We ran PBEsol on r2SCAN+rVV10 geometries on a free-standing (110) film of 8 cation layers cut from monoclinic (P21/c) ZrO2 (with 2 H2O taken up on each face per 39 Å² cell) (remark: not checked against measurements) and found that its energy above the monoclinic bulk (space group P21/c), with H2O referenced to the free molecule at 0 K is 34.4 meV per cation.
When an O atom (bonded to 1 In, 1 Ga and 1 Zn; to 2 In, 1 Ga and 1 Zn without the defect; 3.17 Å from the defect) at interstitial H (charge +1; as a hydroxyl; nearest metals Zn at 2.4 Å, In at 2.6 Å, In at 2.7 Å, Zn at 2.9 Å and Zn at 3.0 Å) in amorphous InGaZnO4 cooled from the melt at 3 K/ps is calculated with r²SCAN (remark: such values missed their lab check; a learned potential made the glass), the ¹⁷O quadrupolar coupling constant C_Q is 5.26 MHz and the EFG asymmetry parameter η is 0.28.
When a Ga atom (neighbours O at 1.83, 1.83 and 1.86 Å; nearest metal Ga at 2.83 Å; 4.89 Å from the defect) with the most spin in its sphere at an O vacancy holding one H (charge 0; as H on metal; the missing O was bonded to 2 Ga and 1 Zn; nearest metals Zn at 1.9 Å, Ga at 1.9 Å, Ga at 2.3 Å, Zn at 3.3 Å and Ga at 3.3 Å) in amorphous ternary oxide containing gallium and zinc in a mole ratio of 1 to 1 is calculated with LAK on r2SCAN geometries (remark: a learned potential made the glass; this form is never the stable one in HSE06), the s-orbital spin population in the atom's PAW sphere is 0.055 electrons, the l = 1 projected spin population in the atom's PAW augmentation sphere is 0.091 electrons and the net spin of d character in the atom's projector augmented-wave sphere is 0.012 electrons.
When InMe3 adsorbed on bare Si(100), with buckled dimers (p(2×2)) (adsorbed as the whole molecule, 0.85 per square nanometre) is calculated with rev-vdW-DF2//r2SCAN+rVV10 (remark: the same calculation in r2SCAN+rVV10 missed its lab check; at best metastable, as a reacted form is lower in r2SCAN+rVV10), the adsorption energy (negative if bound) is -0.64 eV.
When wurtzite-structure GaN with 8.33% of its cation sites occupied by In (stress-free, Ga44In4N48 SQS supercell, one configuration) is calculated with HSE (remark: not checked against measurements), the lattice constant a is 3.214 angstrom and the lattice parameter c is 5.220 angstrom.
When the reaction EtOH → OEt* + H* (by O-H scission; EtOH = ethanol) on amorphous HfO2 with 6.7 OH per 100 Å² of surface (slab cell with a surface area of 1.19 nm²) is calculated with r2SCAN+rVV10 (remark: this method missed its lab check on barriers; one patch of a glass that a learned potential made), the barrier height measured from the adsorbed state is 0.57 eV and the TS energy relative to separated reactants is -0.63 eV.
We ran r2SCAN+rVV10 on free-standing h-BN monolayer with one B vacancy and one Ti adatom, at 4% biaxial tensile strain (at its landing site) (remark: this method missed its lab check) and found that its normal distance to the central plane of the 2D layer is 0.78 angstrom.
We ran LC-ωPBE-D3(BJ)/SMD//B3LYP-D4 on Ga–Sb bond cleavage in GaCl2(H2O)-SbH2 (a cluster model of GaSb) by HF in aqueous solution (microsolvated by 3 extra waters, 1 mol/L etchant, metal binds the entering ligand first) (remark: this method missed its lab check; includes the metal's uptake of water; the metal may hold too few waters) and found that its ΔGPC relative to isolated reactants (T = 25 °C) is -11.3 kJ mol⁻¹.
When bis(dimethylamino)dimethylsilane adsorbed on a-WO3 surface (4.1 OH nm⁻²) representing the native oxide of tungsten (slab cell with a surface area of 1.46 nm²) is calculated with transition-state theory on r2SCAN+rVV10 (remark: not checked against measurements; one patch of a glass that a learned potential made), the Arrhenius activation energy of molecular desorption at 250 °C is 1.10 eV, the log10 of the pre-exponential factor for molecular desorption in s⁻¹ at 250 °C is 21.2, the log10 of the rate coefficient for molecular desorption in s⁻¹ at 150 °C is 8.1, the log10 of the rate coefficient for molecular desorption in s⁻¹ at 250 °C is 10.6 and the log10 of the rate coefficient for molecular desorption in s⁻¹ at 350 °C is 12.3.
We ran vdW-DF2 on imidazole adsorbed on bare Cu(111) (adsorbed as the whole molecule, 1.14 per square nanometre) (remark: the same calculation in r2SCAN+rVV10 missed its lab check) and found that its adsorption energy (negative if bound) is -0.64 eV.
We ran HSE on a near-interface Si dangling bond with three N back-bonds at Si3N4 on both polar faces of GaN (5.1 Å into the amorphous Si3N4 from interface 2, the N face, (000-1), of GaN against Si3N4, total charge +1, reaction: Si-H + H on an anion → bare Si + H2) (remark: one path at one site in one model; the H2 is bound to the site; not checked against measurements) and found that its reactant-state energy relative to the separated neutral dangling bond, H2 gas molecule and hole at the top of the GaN valence band is -3.90 eV, its transition-state energy relative to an isolated neutral dangling bond, gas-phase H2 and a hole at the valence-band maximum of GaN is -1.79 eV and its product-state energy referenced to the neutral dangling bond alone, gaseous H2 and a hole at the valence band edge of GaN is -1.87 eV.
When the etch step (*N)2ZrF2 + HCl(g) → (*N)ZrClF2 + *NH (HCl breaking the Zr-N back bond; once the site has reacted with 1 HF; Zr in place of the reacting Si atom; the site also has a dative bond to *NH; the site also has a dative bond to *NH2) on β-Si3N4(0001) with a mixed termination of 6.0 NH2 nm⁻² and 6.0 NH nm⁻² (1.50 nm² slab model) is calculated with RPBE//r2SCAN+rVV10 (remark: not checked against measurements; other bonds change too), the net energy change from non-interacting reactants to product at the preferred site among those tested is -0.98 eV.
When the C2H⁺ + H + 2e⁻ channel in electron ionization of gaseous C2H2 (parent molecule: acetylene) is calculated with B2GP-PLYP-D3(BJ)//ωB97X-D3(BJ) (remark: this method's mean absolute error is over its lab check's limit), the minimum energy thermochemically required for the reaction at 0 K is 17.23 eV.
When Mo(C6H6)2 adsorbed on a full inhibitor layer of (dimethylamino)trimethylsilane (bound by SiMe3(NMe2) + H* → SiC3H9* + C2H7N; 2.7 per nm²) on amorphous Al2O3 with 7.2 OH per 100 Å² of surface (slab cell with a surface area of 1.11 nm²) is calculated with transition-state theory on HSE06-D3(BJ)//r2SCAN+rVV10 (remark: not checked against measurements; a structure isn't fully relaxed; one patch of a glass that a learned potential made; the slab has a lower form; with estimated vibrations), the Arrhenius activation energy of molecular desorption at 250 °C is 0.56 eV, the log10 of the rate coefficient for molecular desorption in s⁻¹ at 150 °C is 9.7, the log10 of the rate coefficient for molecular desorption in s⁻¹ at 250 °C is 11.0 and the log10 of the rate coefficient for molecular desorption in s⁻¹ at 350 °C is 11.9.
When the A step (close-packed, with a square microfacet) on the (111) surface of CoSi2 (fluorite structure, unreconstructed, terrace ending in a whole Si-Co-Si layer, one layer high, from the vicinal (223) surface with terraces 15.2 Å wide, third lowest-energy edge termination in PBEsol at midway chemical potentials, whose least coordinated atom is Co with 4 neighbours, with 1 fewer Si atom per period than the crystal and its terraces would have, for the Co atom with 4 neighbours within 2.76 Å) is calculated with GGA-PBEsol, the atomic shift from the bulk-truncated position perpendicular to the vicinal plane (positive toward the vacuum) is -0.20 angstrom, the mean signed deviation of bond lengths from their bulk values is -2.9 % and the centroid of the occupied d-projected DOS with respect to EF is -1.56 eV.
When wurtzite-structure GaN with 16.7% of its cation sites occupied by In (fully relaxed, one Ga40In8N48 SQS, uniform switching through the layered hexagonal (P6_3/mmc) structure) is calculated with HSE06 on r2SCAN+rVV10 geometries, the computed band gap (at the transition state) is 2.29 eV.